First-principles data

crystal & space group & system & method & remark & result \\
\hline
NbP & I4$_1$md, tetragonal & - & rev-vdW-DF2 & not checked against measurements & harmonic Gibbs free energy of formation at 200 °C from solid Nb and black phosphorus -0.999 eV atom⁻¹; harmonic Gibbs free energy of formation at 300 °C from solid Nb and black phosphorus -0.990 eV atom⁻¹; harmonic Gibbs free energy of formation at 400 °C from solid Nb and black phosphorus -0.981 eV atom⁻¹ \\
isolated slab with 6 metal-atom layers built from bulk P42/nmc ZrO$_2$ in the (110) orientation & - & Miller indices based on a 3.6 × 3.6 × 5.2 Å unit cell, replacement of 3 O with 2 N, 1 such per 26 Å² cell on each surface & r2SCAN+rVV10 & not checked against measurements; it may have no barrier to the lower form; only metastable & surface energy (mean of both faces, relative to the crystal and free NH3 and H2O at 0 K) 5.29 J/m^2; excess energy over the bulk monoclinic (P21/c) polymorph and free NH$_3$ and H$_2$O molecules at 0 K 1516.8 meV per cation; net energy cost per swap of 3 O in the bare film for 2 N, supplied by NH$_3$ with loss of H$_2$O (negative if downhill) 5.207 eV; energy relative to the most stable structure found for this film 111 meV per cation; magnitude of the vacuum-level offset between the two faces 1.72 eV; change in ionization potential relative to the bare film (from the bulk VBM, averaged over both surfaces) -0.67 eV \\
the reaction CH3CH2CH2* → CH3CHCH2* + H* on Si-terminated tetragonal MoSi2(112) & - & - & harmonic transition-state theory on r2SCAN+rVV10//rev-vdW-DF2 & the same calculation in rev-vdW-DF2 missed its lab check on barriers; the barrier may be too low, as DFT didn't follow the whole path & log10 k$_{fwd}$ (s⁻¹) at 200 °C -4.7; log10 k$_{fwd}$ (s⁻¹) at 300 °C -1.5; log10 k$_{fwd}$ (s⁻¹) at 400 °C 0.7; log10 of the site-normalized backward rate constant in s⁻¹ at unit coverages, 300 °C -0.1 \\
α-cristobalite SiO2(101) with 4.9 single silanols per nm² & - & reaction O-Mo(NtBu)2(NMe2)* + H2S → O-Mo(NtBu)2(SH)* + HNMe2 (co-reactant's ligand exchange; following O-H* + Mo(NtBu)2(NMe2)2 → O-Mo(NtBu)2(NMe2)* + HNMe2; the grafted Mo is bonded to one O of the surface), 1.63 nm² cell & transition-state theory on RPBE//r2SCAN+rVV10 & r2SCAN+rVV10 missed its lab check on barriers; the products lie above the transition state & log10 of the number of barrier crossings per second per free site from the gas at 1 Torr, 100 °C -2.5; log10 of the number of barrier crossings per second per free site from the gas at 1 Torr, 200 °C -1.6; log10 of the number of barrier crossings per second per free site from the gas at 1 Torr, 300 °C -1.0; log10 of the number of barrier crossings per second per free site from the gas at 1 Torr, 400 °C -0.5 \\
otherwise H-saturated Si(001)(2×1) & - & reaction Ge2H6(g) → Ge2H5* + H* (dissociative adsorption; Ge2H5 goes to the Ge atom and H to the Si atom) at the two atoms of one dimer (bare Si and bare Ge), slab model with a 2.36 nm² lateral cell & rev-vdW-DF2//r2SCAN+rVV10 & r2SCAN+rVV10 missed its lab check on barriers & E$_a$ (relative to the adsorbed state) 0.32 eV; E$_{TS}$ − E(separated reactants) -0.19 eV; activation energy of the reverse reaction 1.97 eV; overall barrier height, largest energy difference between any state and a later, higher one 0.32 eV \\
isolated neutral Fe–Mo atom pair & - & state: lowest found, energy reference: free atoms & scalar-relativistic LDA & not checked against measurements & pair potential V(r) at r = 0.25 Å 11050.9 eV; pair potential V(r) at r = 0.3 Å 7175.5 eV; pair potential V(r) at r = 0.35 Å 4786.6 eV; pair potential V(r) at r = 0.4 Å 3333.2 eV; pair potential V(r) at r = 0.45 Å 2380.2 eV; pair potential V(r) at r = 0.5 Å 1737.2 eV \\
gaseous SnMe3(OSiMe3) & - & name: trimethyl(trimethylsiloxo)tin & B2GP-PLYP-D3(BJ)//ωB97X-D3(BJ) & not checked against measurements & vertical IP 9.45 eV; IE_ad 8.60 eV \\
Ru (0001), bare & - & reaction Ru(tmm)(CO)3 → Ru(tmm)(CO)2* + CO* (Ru(tmm)(CO)3 = tricarbonyl(trimethylenemethane)ruthenium) at a full inhibitor layer of CF3COOH (bound by CF3COOH → C2O2F3* + ½ H2; 6.3 per nm²), 1.57 nm² of surface per supercell & rev-vdW-DF2//r2SCAN+rVV10 & not checked against measurements; a structure isn't fully relaxed; a surface atom is drawn up, over an unknown barrier; its electronic state is in doubt; other bonds change too; the inhibitors move aside, over an unknown barrier; the top may be a constrained point on the way into the layer & energy of the transition state with respect to the separated reactants 5.94 eV; shift of the transition-state energy by the inhibitor, inhibited less uninhibited surface, each at its best site 9.28 eV \\
gaseous SiCl3I & - & name: trichloroiodosilane & binary-encounter-Bethe (BEB) theory on Hartree-Fock orbitals with an ωB97M-V threshold & not checked against measurements & total electron impact ionisation cross-section at 12 eV 0.736 Å²; total electron impact ionisation cross-section at 15 eV 2.61 Å²; total electron impact ionisation cross-section at 20 eV 6.71 Å²; total electron impact ionisation cross-section at 30 eV 12.0 Å²; total electron impact ionisation cross-section at 50 eV 15.8 Å²; total electron impact ionisation cross-section at 70 eV 16.3 Å² \\
WS$_2$ monolayer on a polar single-layer CuGaP$_2$Se$_6$ substrate & - & (2×2)/(1×1) supercell, lattice mismatch taken up by the polar layer, its dipole and Cu side facing WS$_2$ & optB86b-vdW & not checked against measurements & interlayer E$_{bind}$ 21.63 meV/Å^2; vertical separation between the closest atomic planes of neighboring layers 3.320 Å; change in electrostatic potential from the vacuum below to the vacuum above 0.237 V \\
Ru(CH3C(CH2)CH3)Cl(CO)3 adsorbed on Al-terminated RuAl(100) & - & - & RPBE//rev-vdW-DF2 & the same calculation in rev-vdW-DF2 missed its lab check & formation energy relative to Ru(s), CH$_4$(g), H$_2$O(g), HCl(g) and H$_2$(g) 8.26 eV \\
LuPd$_2$Si & Pnma, orthorhombic & r2SCAN-relaxed structure, c < b < a & r2SCAN + Boltzmann transport with a constant mean free path & not checked against measurements & three-axis average of the transverse orbital MR at a field-mean free path product of 100 T nm 2.6 %; three-axis average of the transverse orbital MR at a field-mean free path product of 1000 T nm 63 %; orbital LMR at B × MFP = 100 T nm (mean of three axes) 1.3 %; orbital LMR at B × MFP = 1000 T nm (mean of three axes) 23 % \\
aqueous half-reaction [Co(C2H3N3)(H2O)5]³⁺ + e⁻ ⇌ [Co(C2H3N3)(H2O)5]²⁺ & - & ligand, in any protonation state: 1,2,4-triazole & LC-ωPBE-D3(BJ)/SMD//B3LYP-D4 with no outer waters and a literature proton hydration energy & the same calculation in ωB97M-V/SMD missed its lab check; the method's mean absolute error on like measurements is 0.44 V & E° vs SHE 2.38 V \\
amorphous InGaZnO$_4$ with a low mass density of 5.53 g cm⁻³ & - & O atom (bonded to 1 Ga and 2 Zn; 2.66 Å from the defect) at interstitial H (charge -1; as H on metal; nearest metals Zn at 1.6 Å, Zn at 1.7 Å, In at 3.2 Å, In at 3.4 Å and Zn at 3.4 Å) & HSE06 on r2SCAN geometries & such values missed their lab check; a learned potential made the glass; usually not the lowest form at this charge & electric quadrupole coupling constant C_Q of the O-17 nucleus 6.34 MHz \\
reaction RhCp(CO)* → Rh(Cp)* + CO* on Si-terminated MnP-type RhSi(011) (axes b < a < c) & - & - & optB88-vdW//rev-vdW-DF2 & this method puts whole depositions too far uphill & reaction energy for separately adsorbed reactants and products -0.12 eV \\
monoclinic HfO$_2$ & - & $\mathrm{As_{O}}$ defect, on O bonded to 4 Hf at 2.20 Å on average, magnetization 1 μB per cell at charge +4 and 0 μB per cell at charge +3 & HISS & it has rearranged away from the named sites; one charge is never the lowest (negative U); an unsure charge correction; such values missed their lab check & PL band width W(0 K) for electron capture by the +4 state 0.50 eV \\
gas-phase ion-pair formation e⁻ + PdCp(allyl) → PdCp⁺ + allyl⁻ + e⁻ & - & - & r2SCAN-D4//ωB97X-D3(BJ) & not checked against measurements & 0 K thermochemical threshold energy 9.48 eV \\
half-Heusler MgCuSb & - & r2SCAN-relaxed structure & r2SCAN + spin-orbit coupling + Boltzmann transport with a constant relaxation time & the same calculation in r2SCAN missed its lab check on Hall coefficients for a constant mean free path & ordinary Hall coefficient R$_0$ in the weak-field limit at 295 K (negative for electron-like carriers) -8.08 ×10⁻¹⁰ m³/C \\
silicon at the symmetric [$\bar{1}$11] tilt boundary Σ13 (431) of bcc molybdenum & - & sitting substitutionally on Mo positions, solute excess counted as 3.95 solute atoms per nm² & r2SCAN + Landauer transport & this method missed its lab check on pure metals' clean boundaries; may not be converged & added area-specific resistance vs. the undoped boundary 0.265 fΩ m²; resistance-area product 1.08 fΩ m²; mean electron reflectivity 56.0 %; Landauer conductance per unit area 0.5204 ×10¹⁵ S/m² \\
amorphous mixed oxide of indium, gallium and zinc in the atomic proportions 1:1:2 & - & O atom (bonded to 1 In and 3 Zn at 2.00 to 2.12 Å), quenched structure 2, no defects & HSE06 on r2SCAN geometries & such values missed their lab check; a learned potential made the glass & electric quadrupole coupling constant C_Q of the O-17 nucleus 4.64 MHz \\
surface reaction C$_2$H$_2$(ads) → 2 CH(ads) on Rh(111) with CHC preadsorbed at a coverage of 3.0 nm⁻² & - & slab area 1.01 × 10⁻¹⁴ cm² per cell & optB88-vdW//rev-vdW-DF2 & the same calculation in rev-vdW-DF2 missed its lab check on clean surfaces' barriers & barrier height from the adsorbed reactant to the transition state 0.92 eV; reverse reaction barrier with respect to separately adsorbed products 1.37 eV \\
wurtzite ZnO with Be on 25% of the cation sites & - & (0001) film at +3% biaxial strain, one quasi-random Zn36Be12O48 cell & r2SCAN & not checked against measurements & a-axis length 3.190 Å; c-axis lattice constant 4.849 Å \\
the gas-phase reaction SnH3Me → SnH3 + Me & - & - & a collision-limit estimate on r2SCAN-D4//PBE0-D3(BJ) & not checked against measurements & log10 of the upper limit to the high-pressure-limit rate constant (s⁻¹) at 200 °C -11.1; log10 of the upper limit to the high-pressure-limit rate constant (s⁻¹) at 300 °C -6.0; log10 of the upper limit to the high-pressure-limit rate constant (s⁻¹) at 400 °C -2.5 \\
isolated neutral O–Hf atom pair & - & lowest electronic state identified & scalar-relativistic r2SCAN & - & energy gap between the two lowest electronic configurations found at 0.4 Å 0.11 eV; energy gap between the two lowest electronic configurations found at 0.5 Å 0.31 eV; energy gap between the two lowest electronic configurations found at 0.6 Å 0.64 eV; energy gap between the two lowest electronic configurations found at 0.7 Å 0.80 eV; energy gap between the two lowest electronic configurations found at 0.8 Å 0.38 eV; energy gap between the two lowest electronic configurations found at 0.9 Å 0.60 eV \\
gas-phase dissociation SiH3(OiPr)⁺ → SiH2(OiPr) + H⁺ & - & - & ωB97M-V//ωB97X-D3(BJ) & not checked against measurements & E$_{diss}$ at 0 K 7.71 eV \\
NiI + O⁺ + 2e⁻ channel in the electron ionization of gas-phase NiOI & - & - & r2SCAN-D4//ωB97X-D3(BJ) & not checked against measurements; the double hybrid and the other functionals disagree & 0 K thermochemical threshold energy 17.73 eV \\
beta-Ga$_2$O$_3$ & C2/m, monoclinic & $\mathrm{Cl_{O}}$-$\mathrm{C_{O}}$ associate, charge -1, on the O site with 4 Ga at 1.87 to 2.07 Å and the O site with 3 Ga at 1.84 to 1.94 Å, atom: Cl with 3 Ga at 2.20 to 2.50 Å and 2 O at 2.79 Å, part of the defect & PBEsol ΔSCF on r2SCAN geometries & such values missed their lab check, which had only other elements & ΔE$_B$(Cl 2p) relative to Cl_O (q = +1) -1.22 eV \\
the aqueous cleavage of the Si-Si bond of Si(SiH3)(PH2)(OH)-SiH3 (a cluster model of silicon with phosphorus) by F⁻ & - & 3 further explicit waters, etchant at 1 mol/L, associative path & r2SCAN-D4/SMD//B3LYP-D4 & this method missed its lab check & free energy of activation ΔG$_{act}$ (25 °C, max. rise from reactants or any prior minimum) 69.9 kJ mol⁻¹; log₁₀(k$_{TST}$/s⁻¹) per bond (25 °C, [etchant] = 1 M) 0.5 \\
polar orthorhombic (space group No. 29) ZrO$_2$ co-substituted with Gd (3.12% of cation sites) and Sc (3.12% of cation sites) plus compensating O-site vacancies (1.56% of O sites) & - & fully relaxed Zr$_{30}$GdScO$_{63}$ supercell, one special quasi-random structure & r2SCAN+rVV10 & - & effective coordination of Gd atoms 6.8; average bond distance of Gd to its bonded neighbors 2.295 Å; effective coordination of Zr atoms 6.7; average bond distance of Zr to its bonded neighbors 2.144 Å; effective coordination of Sc atoms 5.8; average bond distance of Sc to its bonded neighbors 2.118 Å \\
H$_3$PO$_4$-mediated Al–N bond scission in the AlN model cluster Al(OH)$_2$(H$_2$O)-NHAl(OH)$_2$(H$_2$O) in water & - & 3 extra explicit H2O, [etchant] = 1 M, incoming ligand coordinates to the metal first & r2SCAN-D4/SMD//B3LYP-D4 & this method missed its lab check; includes the metal's uptake of water; the metal may hold too few waters; forms with a further bridge, which can be much lower, were left out & relative Gibbs energy of the pre-reactive complex (25 °C, separated reactants as zero) -28.7 kJ mol⁻¹; Gibbs free energy of the first transition state (Al-O bond formation) relative to the separated reactants at 25 °C -14.9 kJ mol⁻¹; Gibbs free energy of the intermediate (bond intact, new non-water ligand on the metal) relative to the separated reactants at 25 °C -65.8 kJ mol⁻¹; ΔG$_{TS2}$ relative to the free reactants (Al-N breaking, T = 25 °C) -15.2 kJ mol⁻¹; Gibbs free energy of the product complex relative to the separated reactants at 25 °C -99.1 kJ mol⁻¹ \\
amorphous mixed oxide of indium, gallium and zinc in the atomic proportions 4:2:3 & - & O atom (bonded to 2 In, 1 Ga and 1 Zn; to 2 In and 1 Ga without the defect; 2.63 Å from the defect) at an O vacancy holding one H (charge +1; as H on metal; the missing O was bonded to 1 In, 1 Ga and 1 Zn; nearest metals Ga at 2.0 Å, Zn at 2.0 Å, In at 2.2 Å, In at 3.2 Å and In at 3.3 Å) & HSE06 on r2SCAN geometries & such values missed their lab check; a learned potential made the glass; includes a lasting rearrangement of the glass & electric quadrupole coupling constant C_Q of the O-17 nucleus 4.44 MHz \\
zinc-blende GaAs & F-43m & interstitial Pd, with the pure elements as reservoirs & HSE06 & a lower state may be missing; a hybrid suits this metal reservoir poorly; not checked against measurements & formation energy (E$_F$ = E$_g$/2) 0.97 eV; favoured charge state with the Fermi energy at the middle of the band gap 0.00 e; E$_f$(q = 0, E$_F$ = E$_{VBM}$) 0.97 eV \\